Calculated properties

At the harmonic transition-state theory on rev-vdW-DF2 level, the surface reaction CH3OH* → CH3O* + H* over Ru(10-15) in the presence of 1.8 adsorbed acac groups per nm² (1.69 nm² cell, acac: acetylacetonate) (remark: this method missed its lab check on clean surfaces' barriers; the barrier may be too high, as the path starts above the reactants' lowest state; any barrier to entering the layer is left out) shows a log₁₀ of the reaction probability per gas-surface collision at 300 °C, without blocking by the layer of -0.3.

According to rev-vdW-DF2, the band of the symmetric C-H stretch of CH2 bonded to two C (mixed with the C-H stretch of CH bonded to two C and Ir; the higher in wavenumber of 2 such; 2 modes per cell) at the reacting site after the step O-H* + Ir(EtCp)(cod) → O-Ir(cod)* + EtCpH (cod = 1,5-cyclooctadiene) on hydroxylated (101) face of α-cristobalite SiO2 with 4.9 OH nm⁻² present as single silanols (1.6 nm² surface cell) (remark: such values missed their lab check in r2SCAN+rVV10; the product may have lower forms) has an ω_harm (intensity-weighted mean) of 2951 cm-1.